Simulation summary

| Crystal | Space group | Functional | Result |
|---|---|---|---|
| AgF6Fr2Lu | #225 | r2SCAN with spin–orbit coupling | spin splitting of the valence band 0.00 meV; k-linear spin-splitting coefficient of the valence band 0.00 eV Å; spin-orbit-induced spin splitting in the conduction band 0.00 meV; spin-splitting parameter α of the conduction band 0.00 eV Å |
| CsO3Sb | #148 | r2SCAN with spin–orbit coupling | spin splitting of the valence band 0.00 meV; k-linear spin-splitting coefficient of the valence band 0.00 eV Å; spin-orbit-induced spin splitting in the conduction band 0.00 meV; spin-splitting parameter α of the conduction band 0.00 eV Å |
| AgGaGe2O6 | #15 | r2SCAN with spin–orbit coupling | spin splitting of the valence band 0.00 meV; k-linear spin-splitting coefficient of the valence band 0.00 eV Å; spin-orbit-induced spin splitting in the conduction band 0.00 meV; spin-splitting parameter α of the conduction band 0.00 eV Å |
| BCs2GaSe4 | #5 | r2SCAN with spin–orbit coupling | spin splitting of the valence band 8 meV; spin-orbit-induced spin splitting in the conduction band 14 meV |
| BCa2ClN2 | #62 | r2SCAN with spin–orbit coupling | spin splitting of the valence band 0.00 meV; k-linear spin-splitting coefficient of the valence band 0.00 eV Å; spin-orbit-induced spin splitting in the conduction band 0.00 meV; spin-splitting parameter α of the conduction band 0.00 eV Å |
| CaGa4Se7 | #31 | r2SCAN with spin–orbit coupling | spin splitting of the valence band 4 meV; spin-orbit-induced spin splitting in the conduction band 0.00 meV |
| BiLaTe | #62 | r2SCAN with spin–orbit coupling | spin splitting of the valence band 0.00 meV; k-linear spin-splitting coefficient of the valence band 0.00 eV Å; spin-orbit-induced spin splitting in the conduction band 0.00 meV; spin-splitting parameter α of the conduction band 0.00 eV Å |
| Cs2RbMgI5 | Immm | r2SCAN with spin–orbit coupling | spin splitting of the valence band 0.00 meV; k-linear spin-splitting coefficient of the valence band 0.00 eV Å; spin-orbit-induced spin splitting in the conduction band 0.00 meV; spin-splitting parameter α of the conduction band 0.00 eV Å |
| double perovskite Ca2MgO6Te | - | r2SCAN with spin–orbit coupling | spin splitting of the valence band 0.00 meV; k-linear spin-splitting coefficient of the valence band 0.00 eV Å; spin-orbit-induced spin splitting in the conduction band 0.00 meV; spin-splitting parameter α of the conduction band 0.00 eV Å |
| Cs3AuCl2 | Immm | r2SCAN with spin–orbit coupling | spin splitting of the valence band 0.00 meV; k-linear spin-splitting coefficient of the valence band 0.00 eV Å; spin-orbit-induced spin splitting in the conduction band 0.00 meV; spin-splitting parameter α of the conduction band 0.00 eV Å |
| O6P2Sr | #4 | r2SCAN with spin–orbit coupling | spin splitting of the valence band 0.00 meV; spin-orbit-induced spin splitting in the conduction band 0.00 meV |
| I2O7Ti | #36 | r2SCAN with spin–orbit coupling | spin splitting of the valence band 0.00 meV; spin-orbit-induced spin splitting in the conduction band 0.00 meV; spin-splitting parameter α of the conduction band 0.06 eV Å |
| ordered K0.5Na0.5InBr2 | #10 | r2SCAN with spin–orbit coupling | spin splitting of the valence band 0.00 meV; k-linear spin-splitting coefficient of the valence band 0.00 eV Å; spin-orbit-induced spin splitting in the conduction band 0.00 meV; spin-splitting parameter α of the conduction band 0.00 eV Å |
| CdS5Sr2Zr | #36 | r2SCAN with spin–orbit coupling | spin splitting of the valence band 0.00 meV; k-linear spin-splitting coefficient of the valence band 0.05 eV Å; spin-orbit-induced spin splitting in the conduction band 0.00 meV |
| Rb4PbO4 | P-1 | r2SCAN with spin–orbit coupling | spin splitting of the valence band 0.00 meV; k-linear spin-splitting coefficient of the valence band 0.00 eV Å; spin-orbit-induced spin splitting in the conduction band 0.00 meV; spin-splitting parameter α of the conduction band 0.00 eV Å |
| Ag2LiS4V | #121 | r2SCAN with spin–orbit coupling | spin splitting of the valence band 25 meV; k-linear spin-splitting coefficient of the valence band 0.27 eV Å; spin-orbit-induced spin splitting in the conduction band 0.00 meV |
| Bi2ZnTiO6 | Amm2 | r2SCAN with spin–orbit coupling | spin splitting of the valence band 22 meV; spin-orbit-induced spin splitting in the conduction band 34 meV; spin-splitting parameter α of the conduction band 0.48 eV Å |
| O8P2SnSr | #15 | r2SCAN with spin–orbit coupling | spin splitting of the valence band 0.00 meV; k-linear spin-splitting coefficient of the valence band 0.00 eV Å; spin-orbit-induced spin splitting in the conduction band 0.00 meV; spin-splitting parameter α of the conduction band 0.00 eV Å |
| CsAcSnS3 | P21/m | r2SCAN with spin–orbit coupling | spin splitting of the valence band 0.00 meV; k-linear spin-splitting coefficient of the valence band 0.00 eV Å; spin-orbit-induced spin splitting in the conduction band 0.00 meV; spin-splitting parameter α of the conduction band 0.00 eV Å |
| ordered Cs0.5Na0.5NH2 | #154 | r2SCAN with spin–orbit coupling | spin splitting of the valence band 0.00 meV; spin-orbit-induced spin splitting in the conduction band 0.00 meV |
| C16H8O3 | #2 | r2SCAN with spin–orbit coupling | spin splitting of the valence band 0.00 meV; k-linear spin-splitting coefficient of the valence band 0.00 eV Å; spin-orbit-induced spin splitting in the conduction band 0.00 meV; spin-splitting parameter α of the conduction band 0.00 eV Å |
| Br5CaLiRb2 | #36 | r2SCAN with spin–orbit coupling | spin splitting of the valence band 0.00 meV; spin-orbit-induced spin splitting in the conduction band 0.00 meV |
| C9H12O4 | P1 | r2SCAN with spin–orbit coupling | spin splitting of the valence band 0.00 meV; spin-orbit-induced spin splitting in the conduction band 0.00 meV |
| CsLi2Cd2Cl7 | I4/mmm | r2SCAN with spin–orbit coupling | spin splitting of the valence band 0.00 meV; k-linear spin-splitting coefficient of the valence band 0.00 eV Å; spin-orbit-induced spin splitting in the conduction band 0.00 meV; spin-splitting parameter α of the conduction band 0.00 eV Å |
| C10H10Cl4N4Zn | #15 | r2SCAN with spin–orbit coupling | spin splitting of the valence band 0.00 meV; k-linear spin-splitting coefficient of the valence band 0.00 eV Å; spin-orbit-induced spin splitting in the conduction band 0.00 meV; spin-splitting parameter α of the conduction band 0.00 eV Å |
| AcGeO6Sb | #163 | r2SCAN with spin–orbit coupling | spin splitting of the valence band 0.00 meV; k-linear spin-splitting coefficient of the valence band 0.00 eV Å; spin-orbit-induced spin splitting in the conduction band 0.00 meV; spin-splitting parameter α of the conduction band 0.00 eV Å |
| BeLi2S4Si | #82 | r2SCAN with spin–orbit coupling | spin splitting of the valence band 0.00 meV; k-linear spin-splitting coefficient of the valence band 0.05 eV Å; spin-orbit-induced spin splitting in the conduction band 0.00 meV |
| FO7Sb3 | #65 | r2SCAN with spin–orbit coupling | spin splitting of the valence band 0.00 meV; k-linear spin-splitting coefficient of the valence band 0.00 eV Å; spin-orbit-induced spin splitting in the conduction band 0.00 meV; spin-splitting parameter α of the conduction band 0.00 eV Å |
| Ca3Sn2S7 | Ima2 | r2SCAN with spin–orbit coupling | spin splitting of the valence band 1 meV; spin-orbit-induced spin splitting in the conduction band 5 meV |
| C7H8AgN5O3 | #2 | r2SCAN with spin–orbit coupling | spin splitting of the valence band 0.00 meV; k-linear spin-splitting coefficient of the valence band 0.00 eV Å; spin-orbit-induced spin splitting in the conduction band 0.00 meV; spin-splitting parameter α of the conduction band 0.00 eV Å |
| SiTe | C2 | r2SCAN with spin–orbit coupling | spin splitting of the valence band 0.00 meV; spin-orbit-induced spin splitting in the conduction band 68 meV |
| Ag3As2Cs3 | #166 | r2SCAN with spin–orbit coupling | spin splitting of the valence band 0.00 meV; k-linear spin-splitting coefficient of the valence band 0.00 eV Å; spin-orbit-induced spin splitting in the conduction band 0.00 meV; spin-splitting parameter α of the conduction band 0.00 eV Å |